Computed values

1. orthorhombic ordered Sn0.25Ge0.75 (Fmm2), neutral missing Ge atom (next to 3 Ge and 1 Sn), supercell size: 32 atoms, chemical potential limit: Sn-rich: GGA-PBEsol (remark: doubtful: a label or description may not fit the structure that was computed) energy of formation 1.58 eV